Simulation summary

At the DFT (r2SCAN) level, tetragonal NaAlH4 shows a shear modulus of elasticity of 15 GPa and an E of 36 GPa.
According to DFT (r2SCAN), intermetallic Co2Sn13 in P-1 has a shear modulus of elasticity of 24 GPa and an E of 62 GPa.
At the DFT (r2SCAN) level, intermetallic Ba2SrSn6 in P-31m shows a shear modulus of elasticity of 22 GPa and an E of 55 GPa.
According to DFT (r2SCAN), Y2O3 (yttrium oxide) in R3 has a shear modulus of elasticity of 36 GPa and an E of 95 GPa. When Y2O3 (Ia-3) is measured, the shear modulus is 65 GPa and the Young's modulus is 171.91 GPa (ceramic, dynamic elastic sphere resonance).
At the r²SCAN+U level, LiCr2O4 in Fd-3m shows a shear modulus of elasticity of 73 GPa and an E of 183 GPa.
According to DFT (r2SCAN), KNiO2 in I-42d has a shear modulus of elasticity of 26 GPa and an E of 69 GPa.
At the DFT (r2SCAN) level, MnCr2S4 (manganese chromium sulfide) in C2/m shows a shear modulus of elasticity of 45 GPa and an E of 112 GPa.
At the DFT (r2SCAN) level, marcasite FeTe2 shows a shear modulus of elasticity of 80 GPa and an E of 188 GPa.